Simulation summary

An S atom (in COS; bonded to C, and to Hf of the surface) of reacted COS (turned into CHO2S (with OH from the slab, on Hf)) on hydroxylated (1̄11) surface of monoclinic HfO₂ with 2.3 terminal and 2.3 bridging OH groups per nm² (surface concentration Γ = 0.76 nm⁻²) was studied in HSE06 ΔSCF on r²SCAN+rVV10 geometries (remark: not checked against measurements; other products may be lower), where its chemical shift ΔE_b of the sulfur 2p3/2 binding energy relative to sulfur bonded to carbon in COS vapour equals -3.23 eV. The ligand transfer O* + SOCl2 → O-SOCl* + Cl*, which hands Cl to a top La atom (originally bonded to 6 O) on clean h-La₂O₃(0001) (1.20 nm^2 surface supercell) was studied in ωB97M-V//r²SCAN+rVV10 (remark: not checked against measurements), where its ΔE_ads before reaction (negative if bound) equals -0.86 eV and its reaction energy with the separated reactants as the zero of energy equals -2.56 eV. The reaction PH3(g) → PH2* + H* (dissociative adsorption; PH2 goes to the Al adatom and H to the N rest atom) at an adatom and the nearest rest atom (bare Al and bare N) on Al-adatom-stabilized clean AlN(0001̄)-(2×2) surface (periodic surface cell, 1.00 nm²) was studied in r²SCAN+rVV10 (remark: not checked against measurements), where its adsorption energy of the reactant before it reacts (negative values mean binding) equals -1.18 eV and its reaction energy with the separated reactants as the zero of energy, to the product equals -3.02 eV. Within HSE06-D3(BJ)//r²SCAN+rVV10 with a CCSD(T) cluster correction, the etch step (*N)2(*NH)SiF + HF(g) → (*N)2SiF2···*NH2 (HF adding across the Si-N back bond (to *NH); biaxially strained by -2%) on β-Si3N4(0001) with 6.0 NH2 and 6.0 NH per nm² (1.44 nm² cell) (remark: not checked against measurements) is found to have a ΔE_ads prior to reaction (< 0 when bound) of -0.71 eV. an Co atom inserted into amorphous La₂O₃ (defect charge +2, E_F at mid-gap, mean over cells (lowest-energy site in each)) was studied in HSE06 on r²SCAN geometries (remark: not checked against measurements; a learned potential made the glass; the glass settled further in some cells), where its solution energy relative to a free Co atom equals -3.98 eV. An In atom (bonded to 5 O; 2.52 Å from the defect) at interstitial H (charge -1; as a hydroxyl; nearest metals Zn at 2.3 Å, In at 2.5 Å, Ga at 2.8 Å, In at 3.0 Å and Zn at 3.2 Å) in amorphous In-Ga-Zn-O (In:Ga:Zn = 5:1:6) was studied in r²SCAN (remark: not checked against measurements; a learned potential made the glass; it may ionize in a larger cell; metals trap two of the electrons, and in HSE06 such forms are almost never as stable as charge +1; includes a lasting rearrangement of the glass; without the cell's charged background, about 0.2 eV higher per unit of positive charge; with the core hole its sign may differ), where its In 1s BE shift (initial state only) vs. mean In BE of the defect-free film equals 0.41 eV and its In 1s binding energy shift in the initial-state approximation, relative to the same atom without the defect equals -0.49 eV. Within HSE06 on r²SCAN geometries, an O atom (bonded to 1 Ga and 3 Zn; 3.92 Å from the defect) at interstitial H (charge +1; as a hydroxyl; nearest metals Zn at 2.5 Å, Ga at 2.5 Å, Zn at 2.5 Å, Zn at 2.6 Å and Ga at 2.8 Å) in amorphous Ga-Zn-O with Ga:Zn = 1:1 (remark: such values missed their lab check; a learned potential made the glass; includes a lasting rearrangement of the glass) is found to have a C_Q (e²qQ/h) of ¹⁷O of 4.31 MHz. A free-standing 0.66 nm thick (112) film of NbP (I41md) (6 atomic layers, unlike faces with the top one Nb-terminated, with 3.4 N atoms/nm² adsorbed in an ordered layer on the top face, 300 K, current along [11-1]) was studied in PBEsol on rescaled r²SCAN geometries (remark: not checked against measurements; functionals differ widely on its moments; very sensitive to the Fermi level), where its ballistic conductance per unit width at E − E_F = -0.2 eV equals 1.86 G₀/nm, its ballistic conductance per unit width at E − E_F = -0.1 eV equals 2.03 G₀/nm, its ballistic conductance per unit width at E − E_F = +0.1 eV equals 2.34 G₀/nm and its ballistic conductance per unit width at E − E_F = +0.2 eV equals 3.22 G₀/nm. initially bare Si₀.₅Ge₀.₅(100)-p(2×2) with buckled dimers after adsorption of 6.5 H per nm² (1.23 nm^2 surface supercell) was studied in r²SCAN+rVV10 (remark: one random arrangement of the alloy; this method missed its lab check on level shifts), where its energy of the highest occupied electronic state in the slab's upper half, with the vacuum level at zero equals -5.04 eV and its lowest unoccupied eigenvalue of the upper half of the slab, aligned to the vacuum level equals -3.58 eV. Within r²SCAN ΔSCF on r²SCAN+rVV10 geometries, a C atom (in CH3; bonded to 3 H, and to Si of the surface) of reacted InMe3 (split into CH3In (on Co and Si), CH3 (on Co and Si) and CH3 (on Si)) on CoSi₂(111) (bare, Si-Co-Si termination) (surface concentration Γ = 0.91 nm⁻²) (remark: not checked against measurements; other products may be lower) is found to have a ΔBE(C 1s) vs. C bonded to 3 H and In in InMe3(g) (adsorbate-free surface work function added) of -0.63 eV, an initial-state part of the C 1s shift (relative to C bonded to 3 H and In in gaseous InMe3, after adding the adsorbate-free surface's work function) of 1.45 eV and a final-state (screening) part of the C 1s shift (relative to C bonded to 3 H and In in gaseous InMe3, after adding the adsorbate-free surface's work function) of -2.08 eV. An S atom (bonded to H and C, and to Al of the surface) of intact adsorbed HexSH on amorphous Al₂O₃ with 7.2 OH groups/nm² (surface concentration Γ = 0.45 nm⁻²) was studied in r²SCAN ΔSCF on r²SCAN+rVV10 geometries (remark: its lab check passed, but had no case like this; one small patch, and a learned potential made the glass; the surface is metastable, as it has a lower form), where its binding energy E_b of the sulfur 2p3/2 level with respect to the vacuum level of the surface without adsorbates (calibrated to one measured line) equals 169.24 eV. Within HSE06 (partly with r²SCAN force constants) + T-matrix and Boltzmann transport, In-site Gd in zinc blende indium arsenide (neutral, defect concentration 1 × 10²⁰ cm⁻³) (remark: the same calculation in r2SCAN missed its lab check) is found to have an average defect scattering rate of 0.5 THz phonons from mass contrast alone of 0.0083 ns⁻¹, an average defect scattering rate of 1 THz phonons from mass contrast alone of 0.27 ns⁻¹, an average defect scattering rate of 1.5 THz phonons from mass contrast alone of 6.5 ns⁻¹ and an average defect scattering rate of 2 THz phonons from mass contrast alone of 4.6 ns⁻¹. the reaction RuCp2* → Ru(Cp)* + (Cp)* on Ru(0001) precovered with 3.8 CO per nm² (cell cross-section 1.59 nm^2) was studied in r²SCAN+rVV10//rev-vdW-DF2 (remark: the same calculation in rev-vdW-DF2 missed its lab check on clean surfaces' barriers; the saddle is mainly another motion than the bond's breaking), where its reaction barrier measured from the adsorbed reactant equals 1.36 eV. An N vacancy (charge +3; 5.8 Å into the Al0.25Ga0.75N from the interface at the N face (000-1) of Al0.25Ga0.75N; nearest its centre are Al at 2.4 Å, Ga at 2.4 Å and Ga at 2.4 Å) in a stack of Al₀.₂₅Ga₀.₇₅N with Si₃N₄ films on its polar faces was studied in PBEsol on HSE06 geometries (remark: atoms' shifts narrowly missed their lab check; one small model of the interface), where its initial-state N 1s binding-energy shift caused by the defect (one atom 3.2 Å from the defect's centre, the 4th highest in value of 4 sorts there) equals 1.01 eV, its mean defect-induced initial-state ΔE_B(N 1s) over 2 atoms 3.2 Å from the defect's centre (3rd highest of 4 groups there) equals 1.25 eV, its initial-state defect-induced N 1s BE shift (mean of 2 atoms, 3.2 Å from the defect's centre, 2nd highest of 4 sorts there) equals 1.32 eV, its defect-induced N 1s BE shift without final-state effects (one atom 3.2 Å from the defect center, maximum signed value of the 4 site types there) equals 1.40 eV, its defect-induced initial-state N 1s binding-energy shift for one atom 3.3 Å from the defect center (lower-valued of 2 site types at that distance) equals 1.39 eV and its initial-state N 1s core-electron binding energy shift (ΔCEBE) induced by the defect on one atom lying 3.3 Å from its centre, the higher in value of 2 classes at that radius equals 1.46 eV. Within PBE0-D3(BJ)/SMD//B3LYP-D4, aqueous HF plus H₃PO₄ cleavage of the Si-O bond at Si(OH)₂-O in the strained SiO₂ ring model Si(OH)₂O(SiH₂O) (associative reaction path, 1 M etchant as a preformed complex, 3 added explicit waters) (remark: this method missed its lab check; in ωB97M-V/SMD it lies below a neighboring minimum, so is no barrier from that side) is found to have a ΔG(TS2, Si–O cleavage + H transfer) vs. separated reactants at 25 °C of -27.1 kJ/mol. Within PBEsol on HSE06 geometries, Si-site P adjacent to O-site N in hafnon (hafnium silicate) (charge -1, spin 1/2, about C1 symmetry, nucleus: O with 1 P at 1.55 Å and 2 Hf at 2.24 Å, 2.24 Å from the atom with the most spin) (remark: this charge is never the stable one; not a gapped ground state in this method) is found to have an a_iso(¹⁷O) of 5.31 MHz, a uniaxial hyperfine constant b of the oxygen-17 nucleus (A∥ = a + 2b) of -0.51 MHz, a ¹⁷O NQCC of -4.86 MHz and an atomic spin population (Voronoi partitioning) of 0.030 electrons. Within LAK on r²SCAN geometries, a Ga atom (bonded to 4 O; 2.94 Å from the defect) at an O vacancy (charge +2; the missing O was bonded to 1 In, 1 Ga and 2 Zn; nearest metals Zn at 2.1 Å, Zn at 2.3 Å, Ga at 2.3 Å, In at 2.6 Å and Ga at 2.9 Å) in amorphous In-Ga-Zn oxide (In:Ga:Zn = 1:1:4) (remark: such values missed their lab check; a learned potential made the glass) is found to have a nuclear quadrupole coupling constant C_Q of ⁷¹Ga of -12.3 MHz. An O atom (bonded to C) of intact adsorbed CO on bare, unpassivated (1̄11) surface of the monoclinic polymorph of ZrO₂ (surface concentration Γ = 0.75 nm⁻²) was studied in r²SCAN on r²SCAN+rVV10 geometries, where its Bader effective charge of oxygen in the ground state equals -1.11 e. Interstitial Ti diffusion in Ta₄N₅ (I4/m, No. 87) was studied in r²SCAN, where its Q_Bader(Ti), lowest-energy state equals 1.68 e, its μ(Ti) in the lowest-energy state equals 0 Bohr magnetons, its defect relaxation volume in the ground state equals 4.8 Å^3 and its nearest titanium-nitrogen separation in the lowest-energy state equals 2.15 Å. Hf-site Ti adjacent to O-site C in ordered Hf₀.₅Zr₀.₅O₂ (Pc, No. 7) (polar orthorhombic phase, Hf and Zr in alternate (001) planes, charge -1, spin 1/2, on the O site with 2 Hf and 1 Zr at a mean 2.11 Å, about C1 symmetry, nucleus: Ti with 1 C at 1.90 Å and 6 O at 2.06 to 2.42 Å, part of the defect, 1.9 Å from the atom with the most spin) was studied in DD-PBE0 on HSE06 geometries (remark: transition-metal guests' couplings missed their lab check; this charge is never the stable one; the orbital term is left out, and may be large), where its ⁴⁷Ti anisotropic hyperfine coupling b (A∥ = a + 2b) equals 2.27 MHz. Within optB86b-vdW on r²SCAN geometries, Cu on Pt's site in PtAl2 (Fm-3m) (remark: not checked against measurements) is found to have a dissolution energy of Cu with elemental bulk Cu and Pt as reference states of 2.06 eV. N₂O on Cl-precovered Ir(111) (7.8 Cl/nm²) (cell cross-section 1.03 nm^2) was studied in RPBE//rev-vdW-DF2 (remark: the search may have missed a lower arrangement of the layer; a rough estimate, and no saddle), where its E_barrier for adlayer penetration, from the gas phase equals 0.69 eV. Within ωB97M-V//ωB97X-D3(BJ), the gas-phase dissociative electron attachment e⁻ + ScH(iPr)2 → Sc(iPr)2⁻ (rearranged) + H (remark: not checked against measurements) is found to have a thermodynamic threshold energy at 0 K of 2.57 eV. Within HSE06, La on Zr's site next to N on O's site in ZrSiO4 (I41/amd) (charge +1, spin 1/2, about C1 symmetry, nucleus: O with 1 Si at 1.60 Å and 2 Zr at 2.12 to 2.50 Å, 2.28 Å from the atom with the most spin) (remark: a lower, rearranged state exists) is found to have a net p-electron spin within the atom's projector augmented-wave sphere of 0.096 electrons.